CH3 adsorbed on the silicon-terminated (112) face of tetragonal MoSi2 already covered with 12.1 oxygen atoms per square nanometer (simulation cell of 1.24 nm² in the surface plane) was studied in rev-vdW-DF2 (remark: the surface itself rearranges; the layer rearranges into a higher form than its reference, and a lower one may exist; the layer has a lower arrangement that the search missed; may include a further rebuilding of the surface), where its shortest bond from adsorbate C to surface Si equals 1.84 Å and its C-H bond length within the adsorbate equals 1.10 Å.

Within rev-vdW-DF2, CH3NCH2 adsorbed on Si-terminated NbSi2(10-12) precovered with 5.9 C per nm² (simulation cell of 1.53 nm² in the surface plane) (remark: the surface itself rearranges; the layer rearranges into a lower form than its reference; the layer has a lower arrangement that the search missed; the search may have missed a lower arrangement of the layer; the layer is metastable) is found to have a shortest bond from adsorbate C to surface Si of 1.95 Å, a shortest bond from adsorbate N to surface Si of 1.81 Å, a shortest bond from adsorbate N to surface Nb of 2.46 Å, a C-H bond length within the adsorbate of 1.10 Å and a longest C-N bond length within the adsorbate of 1.51 Å.

CH2CHCH adsorbed on Si-terminated NiSi2(111) precovered with 7.8 O per nm² (simulation cell of 1.15 nm² in the surface plane) was studied in rev-vdW-DF2 (remark: the surface itself rearranges; the layer rearranges into a lower form than its reference; the layer has a lower arrangement that the search missed; the search may have missed a lower arrangement of the layer; may include a further rebuilding of the surface), where its shortest bond from adsorbate C to surface Si equals 1.90 Å, its shortest bond from adsorbate C to surface Ni equals 2.14 Å, its longest C-H bond length within the adsorbate equals 1.11 Å and its longest C-C bond length within the adsorbate equals 1.56 Å.

CHC(C)NH adsorbed on Co/Si-terminated CoSi2(110) was studied in rev-vdW-DF2, where its shortest bond from adsorbate C to surface Si equals 1.85 Å, its shortest bond from adsorbate C to surface Co equals 2.07 Å, its shortest bond from adsorbate N to surface Si equals 1.83 Å, its shortest bond from adsorbate N to surface Co equals 2.05 Å, its longest C-C bond length within the adsorbate equals 1.48 Å and its C-H bond length within the adsorbate equals 1.10 Å.